DFT results

With unimolecular rate theory on ωB97M-V//PBE0-D3(BJ), we obtain for gaseous CH2CHNCCH2 (10 Pa in 100 Pa of N2) (remark: this method missed its lab check on main-group rates; faster routes may be missing) a log10 of the upper limit to the total single-step unimolecular decomposition rate in s⁻¹ at 100 °C of -20.9, a log10 of the upper limit to the total single-step unimolecular decomposition rate in s⁻¹ at 200 °C of -12.7, a log10 of the upper limit to the total single-step unimolecular decomposition rate in s⁻¹ at 300 °C of -7.5, a log10 of the upper limit to the total single-step unimolecular decomposition rate in s⁻¹ at 400 °C of -4.0 and a lower-limit temperature for total one-step unimolecular decomposition at 0.01 s⁻¹ of 480 °C.